Calculated properties

scalar-relativistic LDA predicts that a free pair of neutral aluminum and scandium atoms (lowest-energy state found, with respect to the isolated atoms) (remark: not checked against measurements) has a pair interaction energy at an interatomic distance of 1 Å of 72.16 eV, a pair interaction energy at an interatomic distance of 1.1 Å of 46.83 eV, a pair interaction energy at an interatomic distance of 1.2 Å of 29.75 eV, a pair interaction energy at an interatomic distance of 1.3 Å of 19.00 eV, a pair interaction energy at an interatomic distance of 1.4 Å of 12.22 eV and a pair interaction energy at an interatomic distance of 1.5 Å of 7.888 eV.

scalar-relativistic Hartree-Fock predicts that a free pair of neutral rubidium and strontium atoms (lowest-energy state found, with respect to the isolated atoms) (remark: not checked against measurements) has a pair interaction energy at an interatomic distance of 0.3 Å of 8927.7 eV, a pair interaction energy at an interatomic distance of 0.35 Å of 5998.6 eV, a pair interaction energy at an interatomic distance of 0.4 Å of 4171.2 eV, a pair interaction energy at an interatomic distance of 0.45 Å of 3032.8 eV, a pair interaction energy at an interatomic distance of 0.5 Å of 2244.9 eV and a pair interaction energy at an interatomic distance of 0.6 Å of 1208.2 eV.